DFT results

At the HSE06 on r²SCAN geometries level, an O atom (neighbours Zn at 1.90 Å (which has 4 O), In at 2.05 Å (4 O), In at 2.10 Å (5 O); 2.63 Å from the defect) at interstitial H (charge 0; as H on metal; nearest metals In at 1.8 Å, Ga at 3.0 Å, Ga at 3.6 Å, Zn at 3.6 Å and Zn at 4.3 Å) in a-InGaZnO4 (low density, 4.75 g/cc) (remark: a learned potential made the glass; the structure isn't a minimum in HSE06; this form is never the stable one in HSE06) shows a Fermi contact coupling A_iso of ¹⁷O of -29.6 MHz, a smallest-magnitude principal component of the oxygen-17 hyperfine interaction of -0.9 MHz, an intermediate-magnitude principal value of the ¹⁷O hyperfine tensor of -1.6 MHz and a largest-magnitude ¹⁷O A-tensor principal component of -86.3 MHz.